DFT results

Calculations on the (100) surface of BeO (P42/mnm) with r2SCAN+rVV10 yield an ionization potential of 7.23 eV.
Calculations on the (01-12) surface plane of delafossite silver gallate (R-3m) with r2SCAN+rVV10 yield an ionization potential of 5.51 eV.
Calculations on the (100) surface plane of CrTiO<sub>5</sub> (P4/n) (without spin polarization) with r2SCAN+rVV10 yield an ionization potential of 7.64 eV.
With r2SCAN+rVV10, we obtain for the (001) surface of TlCl3 (C2/m) an ionization potential of 8.43 eV.
With r2SCAN meta-GGA, we obtain for the (010) surface plane of LaSi<sub>2</sub>P<sub>2</sub>N<sub>7</sub> (Pmn2<sub>1</sub>) an ionization potential of 5.73 eV.
With r2SCAN meta-GGA, we obtain for the (110) surface of ScOF (Fddd) an ionization potential of 7.47 eV.
With r2SCAN meta-GGA, we obtain for the (0001) surface plane of WO<sub>2</sub> (tungsten(IV) oxide) (P6<sub>3</sub>/mmc) an ionization potential of 6.39 eV.
With r2SCAN+rVV10, we obtain for the (100) surface plane of AlTaO<sub>4</sub> (aluminum orthotantalate) (Cmmm) an ionization potential of 7.47 eV.